Computed values

Q: What does r²SCAN give for a Si dangling bond (backed by three N) with Al in place of the Si near the interface of Si3N4 on the polar faces of GaN (1.0 Å into the amorphous Si3N4 from interface 2, the N face, (000-1), of GaN against Si3N4) (remark: one site in one model; not checked against measurements)?
A: The passivation reaction energy (negative if exothermic) exchanging atoms with fcc Al and Si (Fermi level at mid-gap of GaN) is -0.71 eV.